r²SCAN predicts that SrRuF6 (C2) has an electric field gradient (EFG) Vzz at ruthenium nuclei of 21.4 ×10²¹ V/m², a Ru-site field-gradient asymmetry parameter of 0.39, a magnitude of CQ(Ru) of 238 MHz and a highest zero-field quadrupole resonance frequency of the Ru nuclei of 69.5 MHz. r²SCAN gives the Zr-Pd-Al compound Zr2PdAl3 (P6_3/mmc) an absorptive part of the interband relative permittivity at 0.5 eV of 61, an absorptive part of the interband relative permittivity at 0.75 eV of 51, an absorptive part of the interband relative permittivity at 1 eV of 34, an absorptive part of the interband relative permittivity at 1.25 eV of 27, an absorptive part of the interband relative permittivity at 1.5 eV of 21 and an absorptive part of the interband relative permittivity at 2 eV of 20.